Computed values

## In$_2$(N$_2$H$_6$)F$_8$·2H$_2$O (P$\bar{1}$, No. 2)
r²SCAN+rVV10 results
one-dimensional rms displacement of N atoms at 0 K: 0.066 Å
one-dimensional rms displacement of H atoms at 0 K: 0.131 Å
one-dimensional rms displacement of In atoms at 0 K: 0.037 Å
one-dimensional rms displacement of O atoms at 0 K: 0.068 Å
one-dimensional rms displacement of F atoms at 0 K: 0.070 Å